With r2SCAN, we obtain for an O atom (bonded to 2 In, 1 Ga and 1 Zn; 3.70 Å from the defect) at an O vacancy (charge 0; the missing O was bonded to 2 In and 1 Zn; nearest metals In at 1.8 Å, In at 1.8 Å, Zn at 2.9 Å, Zn at 3.4 Å and Ga at 3.6 Å) in amorphous InGaZnO₄ (a-InGaZnO₄) (remark: not checked against measurements; a learned potential made the glass; with the core hole its sign may differ) an initial-state chemical shift of the O 1s binding energy from its mean in the defect-free film of -0.42 eV and an O 1s binding energy shift without final-state effects, relative to the same atom in the absence of the defect of -0.06 eV.